Computed values

polar orthorhombic HfO2 (Pca2₁) with N on 3.12% of anion sites, charge-compensated by vacancies on 1.56% of O sites (coherent with the polar phase's (111) plane at -2% biaxial strain, in its own energetically preferred orientation, Hf32O61N2 simulation cell) was studied in GGA-PBEsol (remark: not checked against measurements), where its relative energy (polar Pca2_1 film = 0) equals -0.1 meV per formula unit.